Simulation summary

Task: estimate the DFT (PBE) result for Cu3Ti-type Cu$_{3}$Sn.
Answer: density of states within about 0.2 eV of the Fermi level 0.262 states/eV per atom

Task: estimate the DFT (PBEsol) result for orthorhombic LaAu in Cmcm.
Answer: density of states within about 0.2 eV of the Fermi level 0.725 states/eV per atom and mean Fermi velocity 4.382 10⁵ m/s

Q: What does DFT (PBEsol) give for the (11-20) surface plane of trigonal AuCuSnBi in P3m1 (6.7 Å thick)?
A: The density of states within about 0.2 eV of the Fermi level is 0.530 states/eV per atom.

Task: estimate the DFT (r2SCAN) result for the (11-20) surface plane of trigonal CoPtCu in P3m1 (6.6 Å thick).
Answer: density of states within about 0.2 eV of the Fermi level 0.608 states/eV per atom, spin polarisation near the Fermi level -41.26 % and largest spin moment on one atom 2.099 μB

Q: What does DFT (PBE) give for the (010) surface plane of monoclinic ordered NiGe$_{0.5}$Si$_{0.5}$ in P2$_{1}$/m (3.4 Å thick)?
A: The density of states within about 0.2 eV of the Fermi level is 0.639 states/eV per atom.

Task: estimate the DFT (PBEsol) result for the (110) surface plane of bcc indium metal (13.1 Å thick) (remark: doubtful).
Answer: density of states within about 0.2 eV of the Fermi level 0.537 states/eV per atom

Q: What does RPBE give for the (110) surface plane of rock-salt tantalum(IV) carbide (9.4 Å thick)?
A: The density of states within about 0.2 eV of the Fermi level is 0.371 states/eV per atom.

Task: estimate the DFT (r2SCAN) result for the (10-10) surface of CoPd in P-3m1 (9.1 Å film).
Answer: density of states within about 0.2 eV of the Fermi level 0.745 states/eV per atom, spin polarisation near the Fermi level -64.46 % and largest spin moment on one atom 2.121 μB